DFT results

r2SCAN+rVV10//rev-vdW-DF2 gives BF2(a) → BF(a) + F(a) on the Ru(0001) facet (remark: the same calculation in rev-vdW-DF2 missed its lab check) a forward barrier E_a,fwd, referenced to the adsorbed reactant of 0.74 eV.

r2SCAN meta-GGA predicts that a Zn atom (bonded to 4 O; 3.17 Å from the defect) at an O vacancy (charge +2; the missing O was bonded to 4 Zn; nearest metals Zn at 2.0 Å, Zn at 2.4 Å, Zn at 2.4 Å, Zn at 2.5 Å and Zn at 3.2 Å) in amorphous oxide of In and Zn in the atomic ratio 1:5 (remark: not checked against measurements; a learned potential made the glass; includes a lasting rearrangement of the glass; without the cell's charged background, about 0.2 eV higher per unit of positive charge; with the core hole its sign may differ) has a ΔE_B(Zn 1s, initial state) with respect to the pristine-film Zn average of -0.05 eV and an initial-state Zn 1s core-level binding energy shift relative to the same atom in the defect-free structure of 0.10 eV.